Task: estimate the r2SCAN+rVV10 result for a surface Ru atom (bonded to H and 9 Ru; level with the adsorbate-free surface's top heavy atom; one of 6 alike) beside the adsorbed product of the step H2 → H* + H* (H2 dissociates at a bond to H) on bare (0001)-oriented ruthenium surface (adsorbate coverage of 0.99 per nm²) (remark: the product may have lower forms).
Answer: bond length Ru-H 1.89 Å, shortest bond length Ru-Ru 2.59 Å and longest bond length Ru-Ru 2.73 Å